We ran r²SCAN ΔSCF on r²SCAN+rVV10 geometries on a surface Al atom (bonded to 6 Ru and 4 Al, and to I of the adsorbate; 0.1 Å below the adsorbate-free surface's top heavy atom; one of 2 alike) beside intact adsorbed SiI4 on bare (110) face of RuAl (coverage 1.00 per nm²) (remark: its lab check passed, but had no case like this; at best metastable, as a reacted form is lower) and found that its Al 2p3/2 binding energy shift relative to the substrate peak is 0.31 eV, its Al 2p3/2 BE shift from the substrate line (initial-state part only) is 0.49 eV and its final-state component of the Al 2p3/2 CLS (referenced to the substrate line) is -0.18 eV.
When an O atom (in a molecule with no bond to the surface; bonded to H and C; accepting an H bond from O, donating an H bond to O) of intact adsorbed BuOH on amorphous SiO2 with 4.1 OH per nm² (coverage 0.69 per nm²) is calculated with PBEsol ΔSCF on r²SCAN+rVV10 geometries (remark: not checked against measurements; one small patch, and a learned potential made the glass; the surface is metastable, as it has a lower form), the core-level O 1s binding-energy shift (relative to O bonded to H and C in gaseous BuOH) is -0.23 eV.
When the etch step (*Si)3SiH + I(g) → (*Si)3Si• + HI(g) (I• taking H) on Si(111) with a single hydrogen atom chemisorbed on each first-layer silicon atom (1.15 nm² cell) is calculated with HSE06-D3(BJ)//r²SCAN+rVV10 (remark: not checked against measurements; the product is barely a minimum; without the halogen atom's spin-orbit coupling), the ΔE (separated reactants → adsorbed products) is -0.26 eV.
When ZnO (P63mc) with B on 6.25% of the Zn sites (2.6×10²¹ cm⁻³) (periodic array of neutral dopants, at the undoped r2SCAN lattice) is calculated with r²SCAN (remark: not checked against measurements), the average linear lattice strain if the cell were allowed to relax is -1.056 %, the stress-free strain along c is -1.234 %, the linear strain transverse to c on releasing the cell constraint is -0.967 %, the doping-induced linear strain coefficient β (ε = βN) is -3.99 Å3 and the calculated ΔEg from dopant-induced strain only is 0.050 eV.
When a Zn atom (neighbours O at 1.94, 1.99, 2.02 and 2.07 Å; nearest metal Ga at 3.00 Å; 3.81 Å from the defect) at interstitial H (charge 0; as H on metal; nearest metals Zn at 1.7 Å, Zn at 1.9 Å, Ga at 2.9 Å, Zn at 3.6 Å and Ga at 3.7 Å) in amorphous Ga-Zn oxide (Ga:Zn = 1:2) is calculated with LAK on r²SCAN geometries (remark: a learned potential made the glass; the structure isn't a minimum in HSE06; the isotropic part lacks core polarization; this form is never the stable one in HSE06), the contact hyperfine coupling to the Zn-67 nucleus is -6.5 MHz, the principal value of A(⁶⁷Zn) with the smallest magnitude is -5.5 MHz, the principal value of A(⁶⁷Zn) with the second-largest magnitude is -6.5 MHz and the ⁶⁷Zn HFC tensor principal value of greatest magnitude is -7.4 MHz.
We ran PW6B95-D3(BJ)//ωB97X-D3(BJ) on gas-phase ligand exchange between SiBr4 and AlH(CH3)2 to form SiHBr3 and Al(CH3)2Br (remark: not checked against measurements) and found that its enthalpy change at 298 K from the separated reactants to the singlet activated complex of step 2 of 2 is -22.4 kJ mol⁻¹.
When a vacancy on the oxygen sublattice paired with hafnium replacing indium in monoclinic InGaZnO4 (P2/m) (with its cations ordered, on the In site with 6 O neighbours at a mean 2.19 Å and the O site with 3 In + 1 Zn neighbours at a mean 2.12 Å, net spin 1 μB at charge +2 and 0 μB at charge +1, in a metastable form at charge +2) is calculated with DD-r²SCAN (remark: one charge is never the lowest (negative U); the pair isn't bound at some charges; such values missed their lab check), the classical (Franck-Condon) emission energy for radiative electron capture at charge +2 is 0.15 eV, the E_abs for electron photoemission to the conduction band from q = +1 (vertical) is 2.54 eV, the Eem^vert (h⁺ capture, initial q = +1) is 1.54 eV and the Franck-Condon photoionization energy for hole release from charge +2 is 3.93 eV.
We ran r²SCAN on a free-standing 0.4 nm thick (001) film of Mo2N (I41/amd) (6 atomic layers, 300 K, current along the more conductive in-plane <100> axis) (remark: not checked against measurements) and found that its width-normalised ballistic conductance for a chemical potential shift of -0.2 eV is 3.45 G₀/nm, its width-normalised ballistic conductance for a chemical potential shift of -0.1 eV is 3.41 G₀/nm, its width-normalised ballistic conductance for a chemical potential shift of +0.1 eV is 5.07 G₀/nm and its width-normalised ballistic conductance for a chemical potential shift of +0.2 eV is 4.96 G₀/nm.
When thiophene adsorbed on fluorinated α-Al2O3(0001), with 15.3 bridging F per nm² (coverage 0.73 per nm², intact) is calculated with RPBE-D3//r²SCAN+rVV10 (remark: not checked against measurements), the adsorption energy, negative when adsorption is favourable is -0.33 eV.
When MoBr2* dissociation to MoBr* + Br* at the (111) surface of molybdenum is calculated with rev-vdW-DF2 (remark: the saddle is mainly another motion than the bond's breaking), the dTS(Mo-Br), breaking bond is 3.17 Å, the transition-state imaginary-mode wavenumber with immobile slab atoms, sign dropped is 37 cm-1, the Bader charge on the adsorbate in the transition state (net) is -0.98 e and the ZPVE correction to the forward barrier height is -0.01 eV.
We ran r²SCAN+rVV10 on vacancy-compensated Gd-doped Pca2₁ HfO2, Gd on 6.25% of cation sites and vacancies on 1.56% of O sites (stress-free, one quasi-random Hf30Gd2O63 cell, single domain, axis 1 the long one and 3 along the polarization as counted from fluorite) and found that its clamped-ion piezoelectric stress constant e33 is 0.58 C m⁻², its e33^int is -2.00 C m⁻² and its elastic constant C33 without internal-strain relaxation is 442 GPa.
When the reaction Ti(NH3)Cl* → Ti(NH3)* + Cl* on N/Ti-terminated TiN(100) is calculated with RPBE//rev-vdW-DF2 (remark: this method puts whole depositions too far uphill), the ΔrE for separately adsorbed species is 1.09 eV.
We ran PBE0-D3(BJ) on the gas-phase reaction TaCl4(NMe2) → TaHCl4 + MeN=CH2 and found that its modulus of the imaginary harmonic frequency of the transition structure is 356 cm-1, its dTS(C-H), breaking bond is 1.928 Å, its dTS(Ta-N), breaking bond is 2.269 Å and its forming Ta-H bond length in the transition state is 1.810 Å.
When an O atom (bonded to 1 In and 2 Zn at 1.94 to 2.04 Å) in amorphous oxide with a metal composition of In:Ga:Zn = 2:2:1 (defect-free, quenched sample 8) is calculated with LAK on r²SCAN geometries (remark: such values missed their lab check; a learned potential made the glass), the ¹⁷O NMR quadrupolar coupling parameter C_Q is 4.41 MHz.
When the band of the rock of CH3 bonded to Si (mixed with the antisymmetric Si-C stretch of CH3 bonded to Si; the 3rd highest in wavenumber of 3 such; 2 modes per cell) at the reacting site after the step N-H* + SiMe3(NMe2) → N-SiMe3* + HNMe2 on AlN(10-10) slab with a single H adsorbed on every top-layer N and a single NH2 on every top-layer Al (0.9 nm² cell) is calculated with PBEsol (remark: not checked against measurements; the product may have lower forms), the integrated IR absorption intensity per cell, polarised along the surface normal is 0.3 km/mol.
When Gd-doped wurtzite Al0.67Sc0.33N with Gd on 8.33% of cation sites (stress-free, one quasi-random Al28Sc16Gd4N48 cell) is calculated with r²SCAN+rVV10, the effective coordination number (ECN) of Al is 4.0, the d_mean(Al), bond length is 1.916 Å, the effective coordination number (ECN) of Sc is 4.0, the d_mean(Sc), bond length is 2.088 Å, the effective coordination number (ECN) of Gd is 4.1 and the d_mean(Gd), bond length is 2.243 Å.
When the reaction C3H9OSi* + H2O → C3H10OSi + OH* at a full inhibitor layer of (dimethylamino)trimethylsilane (bound by SiMe3(NMe2) + H* → SiC3H9* + C2H7N; 3.0 per nm²) on hydroxylated monoclinic ZrO2(-111) with 4.5 bridging OH nm⁻² (1.33 nm² cell) is calculated with r²SCAN+rVV10 (remark: this method missed its lab check on layers' densities and losses; a higher saddle may lie on the way), the activation barrier relative to the adsorbed state is 0.90 eV and the transition-state level, with the zero of energy at the separated reactants is 0.01 eV.
We ran RPBE//rev-vdW-DF2 on the reaction CHCHCHCHC* → CCHCHCHC* + H* on Ru(10-11) and found that its forward barrier Ea,fwd, referenced to the adsorbed reactant is 0.35 eV.
We ran r²SCAN+rVV10 on wurtzite-structure AlN containing 8.33 at.% calcium and 8.33 at.% titanium relative to total cations ((0001) film at -2% biaxial strain, one quasi-random Al40Ca4Ti4N48 cell) (remark: not checked against measurements) and found that its a-axis length is 3.116 Å and its c-axis lattice constant is 5.096 Å.
We ran RPBE//rev-vdW-DF2 on the reaction SiF4* → SiF3* + F* on Si-terminated CoSi2(111) (remark: not checked against measurements) and found that its ΔrE for separately adsorbed species is -0.15 eV.
We ran r²SCAN-D4//ωB97X-D3(BJ) on the gas-phase dissociative electron attachment e⁻ + C2F3Cl → C2F3⁻ + Cl (parent molecule: chlorotrifluoroethylene) (remark: not checked against measurements) and found that its Eth (thermochemical, 0 K) is 1.95 eV.
When a metal with a share of the trapped electrons at an O vacancy (charge 0) in amorphous Ga-Zn oxide (Ga:Zn = 1:5) is calculated with HSE06 ΔSCF on r²SCAN geometries (remark: not checked against measurements; a learned potential made the glass), the mean Ga 2p core-level binding-energy shift over 4 Ga sites (relative to the Ga mean in the defect-free film) is -0.24 eV, the min. ΔBE(Ga 2p) (4 Ga sites, vs. mean Ga BE of the defect-free film) is -0.90 eV, the Ga 2p core-level binding energy shift relative to the Ga average in the defect-free film (maximum over 4 sites where the atom is Ga) is 0.08 eV, the intersite spread in the chemical shift of the Ga 2p photoelectron binding energy (1σ, restricted to the 4 sites where that atom is Ga) is 0.46 eV, the mean Zn 2p core-level binding-energy shift over 10 Zn sites (relative to the Zn mean in the defect-free film) is 0.25 eV and the min. ΔBE(Zn 2p) (10 Zn sites, vs. mean Zn BE of the defect-free film) is -0.57 eV.
When N on O's site in amorphous Ga-Zn oxide (Ga:Zn = 5:1) (at an O site originally bonded to Ga at 1.82 Å, Ga at 1.84 Å, Ga at 1.95 Å) is calculated with HSE06 (remark: a learned potential made the glass; not checked against measurements, and a related check on crystals missed; one site in one model; may include the glass's own relaxation; includes a lasting rearrangement of the glass), the (+/−) charge transition level above the VBM is 2.56 eV.
When wurtzite-structure AlN containing 16.7 at.% gallium and 16.7 at.% gadolinium relative to total cations (stress-free, one quasi-random Al32Ga8Gd8N48 cell) is calculated with r²SCAN+rVV10, the effective coordination number (ECN) of Al is 4.0, the d_mean(Al), bond length is 1.909 Å, the effective coordination number (ECN) of Ga is 4.0, the d_mean(Ga), bond length is 1.965 Å, the effective coordination number (ECN) of Gd is 4.0 and the d_mean(Gd), bond length is 2.236 Å.